| compound | system | method | remark | In 3d core-level shift (CLS) from the mean In binding energy in the pristine film [eV] |
|---|---|---|---|---|
| amorphous InGaZnO4 of low density (5.53 g/cm³) | In atom (with a share of the trapped electrons; neighbours O at 2.13, 2.25, 2.29 and 2.64 Å; nearest metal In at 2.85 Å; 1.93 Å from the defect) at an O vacancy holding one H (charge -1; as H on metal; the missing O was bonded to 2 In and 1 Ga; nearest metals In at 1.9 Å, Ga at 1.9 Å, In at 2.1 Å, Zn at 3.9 Å and Zn at 3.9 Å) | HSE06 ΔSCF on r2SCAN geometries | not checked against measurements; a learned potential made the glass; metals trap two of the electrons, and in HSE06 such forms are almost never as stable as charge +1; without the cell's charged background, about 0.2 eV higher per unit of positive charge | -0.16 |